{"formula": "CrRu2", "sg": "Pnma", "xc": "PBEsol", "atomic volume [Å³ per atom]": 12.8}
{"formula": "Fe1 Zn3", "sg": "#139", "xc": "HSE06", "net spin moment [Bohr magnetons per atom]": 0.58}
{"formula": "Au1 La2 Pt3 Si4", "sg": "#115", "case": "neutral Pt_{Si} center (site 1 of 3), 30 atoms per supercell", "xc": "r²SCAN+rVV10", "mean density of states in a window of roughly ±0.4 eV centred on EF [states/eV per atom]": 0.465}
{"formula": "Ba2 N3 V1", "sg": "#64", "case": "Ge_{N} center (site 2 of 3), site fraction 1/12", "xc": "TASK", "total spin moment per cell [μ_B]": 1, "largest atomic spin magnetic moment [μ_B]": 0.348}